Relaxed structures from a DFT study of RuCl2(CO) adsorbed on Al/Ru-terminated RuAl(110)

They can include metastable forms and reference structures, such as a clean host or a free molecule. Learned potentials proposed many of the starting structures, and made any amorphous part.

A slab (Al32CCl2ORu33), relaxed in rev-vdW-DF2 with the first 32 atoms held:
69
Lattice="10.3674 0 0 -3.4558 9.7744 0 0 0 22.5" pbc="T T F"
Ru 0.864 1.222 6
Al 3.456 1.222 6
Ru 6.048 1.222 6
Al 8.639 1.222 6
Al 0 3.665 6
Ru 2.592 3.665 6
Al 5.184 3.665 6
Ru 7.776 3.665 6
Ru -0.864 6.109 6
Al 1.728 6.109 6
Ru 4.32 6.109 6
Al 6.912 6.109 6
Al -1.728 8.553 6
Ru 0.864 8.553 6
Al 3.456 8.553 6
Ru 6.048 8.553 6
Al 0 0 8.116
Ru 2.592 0 8.116
Al 5.184 0 8.116
Ru 7.776 0 8.116
Ru -0.864 2.444 8.116
Al 1.728 2.444 8.116
Ru 4.32 2.444 8.116
Al 6.912 2.444 8.116
Al -1.728 4.887 8.116
Ru 0.864 4.887 8.116
Al 3.456 4.887 8.116
Ru 6.048 4.887 8.116
Ru -2.592 7.331 8.116
Al 0 7.331 8.116
Ru 2.592 7.331 8.116
Al 5.184 7.331 8.116
Ru 0.873 1.21 10.209
Ru 6.053 1.22 10.209
Al 8.641 1.236 10.203
Al 3.464 1.254 10.244
Al 5.171 3.642 10.223
Al 0.007 3.661 10.224
Ru 2.59 3.675 10.204
Ru 7.763 3.678 10.219
Ru -0.865 6.086 10.183
Ru 4.338 6.102 10.216
Al 6.924 6.144 10.214
Al -1.769 8.526 10.229
Al 3.453 8.523 10.232
Ru 0.863 8.575 10.196
Ru 6.035 8.559 10.224
Al 1.748 6.124 10.262
Al -0.095 7.32 12.143
Al 0.013 0.024 12.317
Ru 2.605 0.075 12.333
Al 6.898 2.432 12.346
Ru 9.482 2.448 12.297
Al 1.679 2.488 12.301
Al 3.547 4.847 12.281
Al -1.673 4.888 12.347
Ru 6.106 4.889 12.263
Al 5.157 7.313 12.347
Al 1.842 9.728 12.283
Ru 4.369 9.769 12.288
Ru 4.302 2.429 12.422
Ru 0.927 4.914 12.383
Ru 2.56 7.305 12.501
Ru 7.742 7.354 12.458
C 3.763 0.558 13.944
Ru 0.654 8.415 14.143
O 3.994 1.629 14.526
Cl 1.642 6.175 14.459
Cl -1.618 7.592 14.708

A slab (Al32CCl2ORu33), relaxed in rev-vdW-DF2 with the first 32 atoms held:
69
Lattice="10.3674 0 0 -3.4558 9.7744 0 0 0 22.5" pbc="T T F"
Ru 0.864 1.222 6
Al 3.456 1.222 6
Ru 6.048 1.222 6
Al 8.639 1.222 6
Al 0 3.665 6
Ru 2.592 3.665 6
Al 5.184 3.665 6
Ru 7.776 3.665 6
Ru -0.864 6.109 6
Al 1.728 6.109 6
Ru 4.32 6.109 6
Al 6.912 6.109 6
Al -1.728 8.553 6
Ru 0.864 8.553 6
Al 3.456 8.553 6
Ru 6.048 8.553 6
Al 0 0 8.116
Ru 2.592 0 8.116
Al 5.184 0 8.116
Ru 7.776 0 8.116
Ru -0.864 2.444 8.116
Al 1.728 2.444 8.116
Ru 4.32 2.444 8.116
Al 6.912 2.444 8.116
Al -1.728 4.887 8.116
Ru 0.864 4.887 8.116
Al 3.456 4.887 8.116
Ru 6.048 4.887 8.116
Ru -2.592 7.331 8.116
Al 0 7.331 8.116
Ru 2.592 7.331 8.116
Al 5.184 7.331 8.116
Ru 0.86 1.226 10.209
Al 3.438 1.202 10.223
Ru 6.035 1.237 10.216
Al 8.612 1.209 10.232
Al 0.013 3.672 10.204
Ru 2.608 3.657 10.219
Al 5.213 3.689 10.213
Ru 7.785 3.655 10.224
Ru -0.878 6.113 10.209
Al 1.721 6.114 10.225
Ru 4.298 6.1 10.183
Al 6.9 6.062 10.229
Al -1.7 8.572 10.243
Ru 0.874 8.554 10.204
Ru 6.069 8.559 10.196
Al 3.463 8.576 10.262
Al 5.206 7.238 12.144
Al 5.116 0.073 12.28
Al 10.285 0.092 12.282
Al 1.721 2.426 12.346
Al 6.903 2.413 12.347
Ru 4.302 2.5 12.262
Ru 9.482 2.488 12.288
Al -1.711 4.908 12.317
Ru 0.874 4.868 12.298
Al 3.437 4.94 12.347
Al 0.059 7.299 12.301
Ru -2.526 7.369 12.332
Ru 2.597 7.4 12.382
Ru -0.871 9.753 12.422
Ru 6.08 4.863 12.459
Ru 4.306 9.735 12.501
C -2.456 8.622 13.943
Ru 5.989 8.309 14.144
Cl 3.548 8.494 14.46
O -1.524 9.198 14.524
Cl 5.965 5.892 14.709

A slab (Al32CCl2ORu33), relaxed in rev-vdW-DF2 with the first 32 atoms held:
69
Lattice="10.3674 0 0 -3.4558 9.7744 0 0 0 22.5" pbc="T T F"
Ru 0.864 1.222 6
Al 3.456 1.222 6
Ru 6.048 1.222 6
Al 8.639 1.222 6
Al 0 3.665 6
Ru 2.592 3.665 6
Al 5.184 3.665 6
Ru 7.776 3.665 6
Ru -0.864 6.109 6
Al 1.728 6.109 6
Ru 4.32 6.109 6
Al 6.912 6.109 6
Al -1.728 8.553 6
Ru 0.864 8.553 6
Al 3.456 8.553 6
Ru 6.048 8.553 6
Al 0 0 8.116
Ru 2.592 0 8.116
Al 5.184 0 8.116
Ru 7.776 0 8.116
Ru -0.864 2.444 8.116
Al 1.728 2.444 8.116
Ru 4.32 2.444 8.116
Al 6.912 2.444 8.116
Al -1.728 4.887 8.116
Ru 0.864 4.887 8.116
Al 3.456 4.887 8.116
Ru 6.048 4.887 8.116
Ru -2.592 7.331 8.116
Al 0 7.331 8.116
Ru 2.592 7.331 8.116
Al 5.184 7.331 8.116
Ru 0.871 1.22 10.195
Al 3.441 1.212 10.237
Ru 6.039 1.231 10.204
Al 8.615 1.218 10.223
Al 0.007 3.663 10.208
Ru 2.6 3.668 10.214
Al 5.197 3.677 10.21
Ru 7.774 3.659 10.203
Ru -0.862 6.114 10.21
Al 1.737 6.128 10.225
Ru 4.316 6.103 10.188
Al 6.92 6.087 10.247
Ru 0.854 8.557 10.213
Ru 6.059 8.555 10.202
Al -1.725 8.537 10.255
Al 3.45 8.569 10.261
Al 10.304 0.097 12.229
Al 5.203 7.264 12.169
Al 5.114 0.072 12.276
Al 1.732 2.42 12.329
Al 6.902 2.413 12.331
Ru 4.313 2.505 12.277
Ru 9.478 2.466 12.292
Al -1.644 4.854 12.268
Ru 0.923 4.866 12.291
Al 0.065 7.284 12.314
Al 3.485 4.948 12.358
Ru 6.1 4.86 12.418
Ru 2.61 7.394 12.396
Ru -0.9 9.709 12.408
Ru -2.524 7.27 12.519
Ru 4.291 9.759 12.479
C -2.381 8.834 13.907
Ru 6.043 8.515 14.107
Cl 6.765 6.046 14.451
Cl 3.612 8.553 14.489
O -1.468 9.343 14.576

A slab (Al32CCl2ORu33), relaxed in rev-vdW-DF2 with the first 32 atoms held:
69
Lattice="10.3674 0 0 -3.4558 9.7744 0 0 0 22.5" pbc="T T F"
Ru 0.864 1.222 6
Al 3.456 1.222 6
Ru 6.048 1.222 6
Al 8.639 1.222 6
Al 0 3.665 6
Ru 2.592 3.665 6
Al 5.184 3.665 6
Ru 7.776 3.665 6
Ru -0.864 6.109 6
Al 1.728 6.109 6
Ru 4.32 6.109 6
Al 6.912 6.109 6
Al -1.728 8.553 6
Ru 0.864 8.553 6
Al 3.456 8.553 6
Ru 6.048 8.553 6
Al 0 0 8.116
Ru 2.592 0 8.116
Al 5.184 0 8.116
Ru 7.776 0 8.116
Ru -0.864 2.444 8.116
Al 1.728 2.444 8.116
Ru 4.32 2.444 8.116
Al 6.912 2.444 8.116
Al -1.728 4.887 8.116
Ru 0.864 4.887 8.116
Al 3.456 4.887 8.116
Ru 6.048 4.887 8.116
Ru -2.592 7.331 8.116
Al 0 7.331 8.116
Ru 2.592 7.331 8.116
Al 5.184 7.331 8.116
Ru 0.863 1.236 10.195
Al 3.456 1.215 10.226
Ru 6.041 1.224 10.214
Al 8.623 1.217 10.234
Al 0.005 3.681 10.201
Ru 2.603 3.658 10.205
Al 5.199 3.686 10.228
Ru 7.775 3.666 10.225
Ru -0.888 6.125 10.225
Al 1.711 6.097 10.212
Ru 4.306 6.097 10.197
Al 6.885 6.08 10.229
Al -1.715 8.565 10.219
Ru 0.879 8.55 10.213
Al 3.463 8.573 10.218
Ru 6.062 8.553 10.227
Al 5.128 7.317 12.202
Al 0.027 0.018 12.292
Al 5.176 0.03 12.347
Al 1.782 2.418 12.344
Al 6.956 2.434 12.316
Ru -0.809 2.456 12.282
Ru 4.356 2.465 12.286
Al -1.701 4.873 12.306
Ru 0.882 4.854 12.308
Al 3.445 4.897 12.315
Al 0.006 7.3 12.344
Ru 2.553 7.347 12.277
Ru -0.847 9.768 12.307
Ru 7.754 0.002 12.389
Ru -2.546 7.333 12.429
Ru 6.044 4.899 12.492
Ru 6.068 6.979 14.414
C -2.4 7.61 14.386
Cl 5.21 9.163 14.635
Cl 6.335 4.731 14.878
O -1.761 7.94 15.334

A slab (Al32CCl2ORu33), relaxed in rev-vdW-DF2 with the first 32 atoms held:
69
Lattice="10.3674 0 0 -3.4558 9.7744 0 0 0 22.5" pbc="T T F"
Ru 0.864 1.222 6
Al 3.456 1.222 6
Ru 6.048 1.222 6
Al 8.639 1.222 6
Al 0 3.665 6
Ru 2.592 3.665 6
Al 5.184 3.665 6
Ru 7.776 3.665 6
Ru -0.864 6.109 6
Al 1.728 6.109 6
Ru 4.32 6.109 6
Al 6.912 6.109 6
Al -1.728 8.553 6
Ru 0.864 8.553 6
Al 3.456 8.553 6
Ru 6.048 8.553 6
Al 0 0 8.116
Ru 2.592 0 8.116
Al 5.184 0 8.116
Ru 7.776 0 8.116
Ru -0.864 2.444 8.116
Al 1.728 2.444 8.116
Ru 4.32 2.444 8.116
Al 6.912 2.444 8.116
Al -1.728 4.887 8.116
Ru 0.864 4.887 8.116
Al 3.456 4.887 8.116
Ru 6.048 4.887 8.116
Ru -2.592 7.331 8.116
Al 0 7.331 8.116
Ru 2.592 7.331 8.116
Al 5.184 7.331 8.116
Ru 0.854 1.232 10.224
Al 3.427 1.198 10.213
Ru 6.031 1.23 10.219
Al 8.626 1.215 10.204
Ru 2.604 3.65 10.216
Al 0.027 3.678 10.232
Al 5.202 3.685 10.223
Ru 7.779 3.661 10.209
Ru -0.885 6.102 10.196
Ru 4.31 6.108 10.204
Al 6.883 6.09 10.243
Al 3.462 8.548 10.225
Ru 6.062 8.549 10.209
Al -1.717 8.6 10.229
Ru 0.885 8.561 10.183
Al 1.721 6.085 10.262
Al -0.022 7.424 12.144
Ru 7.766 0.02 12.298
Ru -0.842 2.399 12.287
Ru 4.338 2.386 12.262
Al 1.737 2.474 12.347
Al 6.918 2.461 12.346
Al -1.645 4.795 12.281
Al 3.524 4.814 12.28
Ru 7.709 7.293 12.332
Al 5.124 7.364 12.301
Al 1.747 9.721 12.347
Al 6.895 9.754 12.317
Ru 6.055 4.909 12.421
Ru 2.587 7.26 12.382
Ru 2.559 0.023 12.459
Ru 0.879 4.926 12.501
C 7.64 6.038 13.942
Ru -0.805 6.351 14.142
O 6.707 5.461 14.523
Cl 1.637 6.166 14.462
Cl -0.783 8.768 14.71
